Computed values

We ran r2SCAN with HSE06 band edges on Mg on Na's site in NaBH4 (P42/nmc) (remark: further charges may be stable) and found that its (+/−) CTL above the VBM is 6.14 eV and its (+/−) CTL below the CBM is 1.48 eV.
When the F_O defect in witherite (BaCO3) (Pnma) (8d site (0.08, 0.04, 0.82)) is calculated with r2SCAN with HSE06 band edges, the ZPL energy for hole capture by the 0 charge state is 3.37 eV, the Franck–Condon relaxation energy on hole trapping by the 0 charge state is 2.83 eV, the mean phonon energy ħω for hole capture at q = 0 is 59 meV, the lower bound on the HR factor for hole capture at charge 0 is 47.7 and the classical activation energy for non-radiative capture of a hole by the defect with charge 0 is 0.03 eV.